## Mo(110) with a terrace Cl coverage of 5.4 nm⁻², etch step *MoOCl + *Cl → MoOCl2(g) (the Mo is an adatom, and takes Cl from the terrace), 1.12 nm² cell
RPBE//r²SCAN+rVV10 results
remark: not checked against measurements
ΔE_rxn before desorption of the products: -0.03 eV

## clean Cu(111), reaction [I]* + HfCp(NMe2)3 → NMe2* + [I]Hf(C5H5)(NMe2)2 (HfCp(NMe2)3 = (cyclopentadienyl)tris(dimethylamido)hafnium) at a full inhibitor layer of iodoethane (bound by EtI → C2H5* + I*; 2.7 per nm²), 1.48 nm² cell
r²SCAN+rVV10 results
remark: not checked against measurements
energy of the separated products relative to the separated reactants: 1.16 eV

## the reaction cyclo[CCH2CH2CHCHCH2CH2CH]* + O* → cyclo[CCH2CH2CCHCH2CH2CH]* + OH* on Ir(211)
rev-vdW-DF2 results
remark: not checked against measurements
reaction energy for separately adsorbed reactants and products: -0.09 eV

## In2O3 (amorphous), reaction In-O + H2O → In-OH + H-O of one molecule with one In-O bond, at one 2.07 Å bond picked for a low transition state and for a low product, with the attacked In bonded to 5 O, and the leaving O to 3 In at angles of 90° and 143° to the bond
PBE0-D3(BJ) on r²SCAN+rVV10 geometries results
remark: the same calculation in r2SCAN+rVV10 missed its lab check on reaction energies; a learned potential made the glass; other bonds change too; the search is unsure in glasses with a metal; the attacked bond doesn't fully break
product-state energy with the free molecule plus empty glass as the zero of energy (negative = more stable): -0.53 eV

## amorphous HfO2 film surface with an areal OH density of 6.7/nm², reaction [C4H9S]* + HfI4 → I* + [C4H9S]HfI3 at a full inhibitor layer of butanethiol (bound by BuSH + OH* → C4H9S* + H2O; 3.3 per nm²), 1.19 nm² cell
ωB97M-V//r²SCAN+rVV10 results
remark: not checked against measurements; one patch of a glass that a learned potential made
energy of the separated products relative to the separated reactants: -0.15 eV

## splitting of adsorbed SiH2I2 into adsorbed SiH2I and one iodine adatom on Si-terminated CoSi2(111) with silicon predeposited at an areal density of 16.1 atoms/nm², 1.12 nm² cell
rev-vdW-DF2 results
remark: not checked against measurements
reaction energy for separately adsorbed reactants and products: -1.07 eV

## SiH2I(ads) → SiHI(ads) + H(ads) on Si-terminated C54-phase TiSi2(111)
optB88-vdW//rev-vdW-DF2 results
remark: not checked against measurements
reaction energy for separately adsorbed reactants and products: -0.13 eV

## reaction CHCHCHCHCH* + O* → CHCHCHCHC* + OH* on the W(110) surface
rev-vdW-DF2 results
remark: not checked against measurements
reaction energy for separately adsorbed reactants and products: 0.71 eV